DFT results

formula; space group; case; method; remark; result
the Σ11 (7 7 10)/(1 1 14)[1-10] asymmetric tilt grain boundary in bcc Ta; -; -; PBEsol + spin-orbit coupling + Landauer transport; "the same calculation in r2SCAN missed its lab check; a lower structure may exist; may depend on the cell's size"; "resistance-area product 0.782 fΩ m²; average electron reflection coefficient, incident from the (7 7 10) grain 57.6 %; average electron reflection coefficient, incident from the (1 1 14) grain 58.7 %; ballistic Landauer conductance per unit area 0.7445 ×10¹⁵ S/m²"
H at an interstitial site in amorphous In-Ga-Zn oxide (In:Ga:Zn = 1:3:2 at. ratio); -; charge state -1, OH group bound to Zn (1.98 Å) and In (2.15 Å) through O, H···O distance to the next O 1.74 Å; r²SCAN; "a learned potential made the glass; this method's wavenumbers just missed their lab check"; "calculated harmonic O-H stretch frequency 3345 cm⁻¹; interatomic distance of the O–H bond 0.982 Å; Q_B(H) 0.61 e"
F-terminated amorphous Al₂O₃ (7.2 F nm⁻²); -; "Hf atom (in Cl3Hf; bonded to 3 Cl, and to 2 F and O of the surface) of reacted HfCl4 (split into Cl3Hf (on F and O) and Cl (on Al)), at a coverage of 0.90/nm²"; HSE06 ΔSCF on r²SCAN+rVV10 geometries; "not checked against measurements; one small patch, and a learned potential made the glass; the surface is metastable, as it has a lower form; other products may be lower; less sure for a transition metal in a compound"; shift in Hf 4f7/2 core ionisation energy relative to hafnium attached to 4 Cl in HfCl₄ gas -0.24 eV
amorphous In-Ga-Zn oxide (In:Ga:Zn = 1:2:1); -; "O atom (bonded to 3 In and 1 Ga; 2.78 Å from the defect) at an O vacancy holding two H (charge +2; as one H on metal and a hydroxyl; the missing O was bonded to 2 In, 1 Ga and 1 Zn; nearest metals Zn at 2.0 Å, Ga at 2.1 Å, In at 2.5 Å, In at 2.9 Å and Ga at 3.2 Å)"; LAK on r²SCAN geometries; "such values missed their lab check; a learned potential made the glass"; ¹⁷O NMR quadrupolar coupling parameter C_Q 1.77 MHz
Mo(110): cyclo[CCH₂CH(O)CHCHCH]* → cyclo[CCHCH(O)CHCHCH]* + H*; -; -; rev-vdW-DF2; not checked against measurements; surface reaction energy ΔE, each adsorbate in its own cell -0.27 eV
cubic RhAl; Pm3̄m; Alᵢ defect, Al–Rh dumbbell centred on a Rh lattice site, axis close to ⟨1-10⟩; r²SCAN + dilute-defect thermodynamics with r²SCAN vibrations; not checked against measurements; "log10 of the equilibrium defect concentration per lattice site at 400 °C in the stoichiometric crystal -54.9; base-10 logarithm of the equilibrium number of defects per lattice site at 400 °C in off-stoichiometric material with 0.2 at.% excess aluminum -49.6; base-10 logarithm of the equilibrium number of defects per lattice site at 400 °C in off-stoichiometric material with 0.2 at.% excess rhodium -60.2"
clean Ru(0001); -; "reaction [C4H9S]* + Ti(NMe2)4 → NMe2* + [C4H9S]Ti(NMe2)3 (Ti(NMe2)4 = tetrakis(dimethylamido)titanium) at a full inhibitor layer of butanethiol (bound by BuSH → C4H9S* + ½ H2; 5.7 per nm²), less one molecule per cell,, 10 Pa gas pressure, 1.57 nm² cell"; transition-state theory on rev-vdW-DF2//r²SCAN+rVV10; "not checked against measurements; from a constrained structure, not a true saddle; the final products' energy is unknown; with estimated vibrations"; "log10 of the net turnover frequency in s⁻¹ at 150 °C, neglecting competing reactions -52.4; log10 of the net turnover frequency in s⁻¹ at 250 °C, neglecting competing reactions -43.7; log10 of the net turnover frequency in s⁻¹ at 350 °C, neglecting competing reactions -37.8"
amorphous InGaZnO4; -; "Ga atom (bonded to 5 O; 3.69 Å from the defect) at an O vacancy (charge 0; the missing O was bonded to 3 In and 1 Ga; nearest metals In at 1.5 Å, In at 2.1 Å, Ga at 2.5 Å, In at 2.8 Å and Ga at 3.5 Å)"; r²SCAN; "not checked against measurements; a learned potential made the glass; with the core hole its sign may differ"; "initial-state contribution to the Ga 1s binding energy shift from the average over Ga atoms in the defect-free film 0.38 eV; Ga 1s BE shift (initial state only, same atom, defective minus pristine) -0.10 eV"
regular O site near the interface between amorphous InGa₃Zn₂O₈ and amorphous HfO₂ on top of it; -; 3.4 Å into the amorphous HfO2 from interface 1, total charge +1, reaction: O-H → H on another O, sought towards the channel's middle; HISS + transition-state theory with a kT/h prefactor; "one path at one site in one model; an end point may not be fully relaxed; may include a change elsewhere in the stack; the path dips below its end; not checked against measurements"; "log10 of the ZPE-corrected reverse rate constant in s⁻¹ at 125 °C 3.1; log10 of the ZPE-corrected reverse rate constant in s⁻¹ at 400 °C 7.3"
clean NiAl(110); -; reaction MoO2Cl2 → MoO2Cl* + Cl*, A = 0.92 nm² per cell; rev-vdW-DF2//r²SCAN+rVV10; "r2SCAN+rVV10 missed its lab check on barriers; a higher saddle may lie on the way"; transition-state level, with the zero of energy at the separated reactants -2.18 eV
amorphous oxide with a metal composition of In:Ga:Zn = 4:2:3; -; O atom (bonded to 1 In, 1 Ga and 1 Zn at 1.84 to 2.20 Å), quenched, defect-free, sample ID 1; r²SCAN; "such values missed their lab check; a learned potential made the glass"; "¹⁷O NMR quadrupolar coupling parameter C_Q 4.92 MHz; electric field gradient asymmetry parameter 0.28"
the gas-phase dissociative ionization e⁻ + ZrHF3 → ZrF3 + H⁺ + 2 e⁻; -; -; ωB97M-V//ωB97X-D3(BJ); not checked against measurements; thermochemical threshold at 0 K 16.61 eV
bare (1̄11) surface of monoclinic HfO₂; -; etch step HF(g) → F (on 1 Hf) + H (on 1 O) (HF splitting its H-F bond, starting over Hf and O), surface area of 1.31 nm² per cell; ωB97M-V//r²SCAN+rVV10; not checked against measurements; "E_ads of the reactant prior to reaction (more negative = stronger binding) -0.30 eV; product energy with respect to the separated reactants -2.23 eV"
Si-doped o-ZrO₂ (Pca2₁) at 6.25% of the cation sites, with the dopants layered in successive adjacent cation planes perpendicular to b; -; free of stress, Zr₃₀Si₂O₆₄ per cell, easiest unconstrained route found for 180° polarization switching in 32 formula units; r²SCAN; not checked against measurements; transition-state energy for polarization switching, relative to the initial polar state 50.7 meV per formula unit
clean W(110); -; "reaction 2 SiC4H11O3* → SiC4H10O3* + C4H10 + SiH2O3* at a full inhibitor layer of butyltrihydroxysilane (bound by Si(nBu)(OH)3 → SiC4H11O3* + ½ H2; 5.4 per nm²), A = 1.48 nm² per cell"; r²SCAN+rVV10; "this method missed its lab check on layers' densities and losses; other bonds change too; the products may lie far above their lowest places"; energy of reaction to the adsorbed products -0.20 eV
β-Si₃N₄; -; Zr_{Si} defect, charge -1, spin 1/2, about Cs symmetry, nucleus: Si with 4 N at 1.72 to 1.76 Å, 3.58 Å from the atom with the most spin, mean of 2 alike; r²SCAN on HSE06 geometries; -; net unpaired spin inside the atomic Voronoi polyhedron 0.004 electrons